DFT results

Crystal; Space group; Functional; Result
monoclinic InMg2Y8; C2/m; DFT-r2SCAN; "average partial charge on yttrium by Bader partitioning 0.57 e; average partial charge on magnesium by Bader partitioning -1.09 e; average partial charge on indium by Bader partitioning -2.35 e"
SrLaAuSe3; Pnma; r2SCAN+rVV10; "average partial charge on strontium by Bader partitioning 1.54 e; average partial charge on lanthanum by Bader partitioning 1.82 e; average partial charge on gold by Bader partitioning -0.26 e; average partial charge on selenium by Bader partitioning -1.03 e"
orthorhombic TiLi3F8; Cmcm; DFT-r2SCAN; "average partial charge on lithium by Bader partitioning 0.92 e; average partial charge on titanium by Bader partitioning 2.57 e; average partial charge on fluorine by Bader partitioning -0.67 e"
C12H13F3N2O5; P1; r2SCAN+rVV10; "average partial charge on carbon by Bader partitioning 0.61 e; average partial charge on hydrogen by Bader partitioning 0.26 e; average partial charge on oxygen by Bader partitioning -1.24 e; average partial charge on nitrogen by Bader partitioning -1.23 e; average partial charge on fluorine by Bader partitioning -0.68 e"
orthorhombic CdRa2As2; Cmc2_1; r2SCAN+rVV10; "average partial charge on radium by Bader partitioning 1.33 e; average partial charge on cadmium by Bader partitioning 0.29 e; average partial charge on arsenic by Bader partitioning -1.47 e"
orthorhombic Mg2CrO5B; Pbam; r2SCAN+U; "average partial charge on magnesium by Bader partitioning 1.76 e; average partial charge on chromium by Bader partitioning 1.86 e; average partial charge on boron by Bader partitioning 2.41 e; average partial charge on oxygen by Bader partitioning -1.56 e"
Zr3MnIr2; Cmmm; DFT-r2SCAN; "average partial charge on zirconium by Bader partitioning 1.50 e; average partial charge on manganese by Bader partitioning -0.60 e; average partial charge on iridium by Bader partitioning -1.96 e"
rhombohedral MoCr2YO6; R3; r2SCAN+U; "average partial charge on yttrium by Bader partitioning 2.24 e; average partial charge on chromium by Bader partitioning 1.85 e; average partial charge on molybdenum by Bader partitioning 1.95 e; average partial charge on oxygen by Bader partitioning -1.32 e"
orthorhombic RuLaC2; Amm2; DFT-r2SCAN; "average partial charge on lanthanum by Bader partitioning 1.70 e; average partial charge on ruthenium by Bader partitioning 0.00 e; average partial charge on carbon by Bader partitioning -0.85 e"
Zr4SnS8; R-3m; DFT-r2SCAN; "average partial charge on zirconium by Bader partitioning 2.05 e; average partial charge on tin by Bader partitioning 1.29 e; average partial charge on sulfur by Bader partitioning -1.19 e"
monoclinic ordered Hf0.5Zr0.5O2; P2_1; DFT-r2SCAN; "average partial charge on hafnium by Bader partitioning 2.74 e; average partial charge on zirconium by Bader partitioning 2.69 e; average partial charge on oxygen by Bader partitioning -1.36 e"
SrCaLaBiO6; P-4n2; DFT-r2SCAN; "average partial charge on strontium by Bader partitioning 1.65 e; average partial charge on calcium by Bader partitioning 1.56 e; average partial charge on lanthanum by Bader partitioning 2.18 e; average partial charge on bismuth by Bader partitioning 2.61 e; average partial charge on oxygen by Bader partitioning -1.33 e"
Ca3Ag4Si4; Immm; DFT-r2SCAN; "average partial charge on calcium by Bader partitioning 1.43 e; average partial charge on silver by Bader partitioning -0.59 e; average partial charge on silicon by Bader partitioning -0.48 e"
La3YSc4O12; Pm; DFT-r2SCAN; "average partial charge on lanthanum by Bader partitioning 2.12 e; average partial charge on yttrium by Bader partitioning 2.23 e; average partial charge on scandium by Bader partitioning 2.07 e; average partial charge on oxygen by Bader partitioning -1.41 e"
Sc12AgIn3; P4/mmm; DFT-r2SCAN; "average partial charge on scandium by Bader partitioning 0.88 e; average partial charge on silver by Bader partitioning -2.64 e; average partial charge on indium by Bader partitioning -2.44 e"
orthorhombic Tc2O7; Pbca; r2SCAN+rVV10; "average partial charge on technetium by Bader partitioning 2.64 e; average partial charge on oxygen by Bader partitioning -0.75 e"
hexagonal AlRbSiO4; P6_3; DFT-r2SCAN; "average partial charge on rubidium by Bader partitioning 0.88 e; average partial charge on aluminum by Bader partitioning 2.58 e; average partial charge on silicon by Bader partitioning 3.34 e; average partial charge on oxygen by Bader partitioning -1.70 e"
BaPbO3; Imma; DFT-r2SCAN; "average partial charge on barium by Bader partitioning 1.60 e; average partial charge on lead by Bader partitioning 2.12 e; average partial charge on oxygen by Bader partitioning -1.24 e"
orthorhombic SrGeBi; Cmcm; r2SCAN+rVV10; "average partial charge on strontium by Bader partitioning 1.36 e; average partial charge on germanium by Bader partitioning -0.93 e; average partial charge on bismuth by Bader partitioning -0.43 e"
tetragonal Pt14CrTa; P4/mmm; DFT-r2SCAN; "average partial charge on tantalum by Bader partitioning 1.89 e; average partial charge on chromium by Bader partitioning 1.22 e; average partial charge on platinum by Bader partitioning -0.22 e"
cubic Cr4MnCdSe8; F-43m; DFT-r2SCAN; "average partial charge on cadmium by Bader partitioning 0.81 e; average partial charge on manganese by Bader partitioning 1.15 e; average partial charge on chromium by Bader partitioning 1.28 e; average partial charge on selenium by Bader partitioning -0.89 e"
Rb2PtC2; P-3m1; DFT-r2SCAN; "average partial charge on rubidium by Bader partitioning 0.79 e; average partial charge on platinum by Bader partitioning -0.37 e; average partial charge on carbon by Bader partitioning -0.61 e"
rhombohedral Pt2NiMg4; R-3m; DFT-r2SCAN; "average partial charge on magnesium by Bader partitioning 1.57 e; average partial charge on nickel by Bader partitioning -0.72 e; average partial charge on platinum by Bader partitioning -2.78 e"
tetragonal Bi2YO4I; P4/mmm; DFT-r2SCAN; "average partial charge on yttrium by Bader partitioning 2.29 e; average partial charge on bismuth by Bader partitioning 1.83 e; average partial charge on oxygen by Bader partitioning -1.32 e; average partial charge on iodine by Bader partitioning -0.65 e"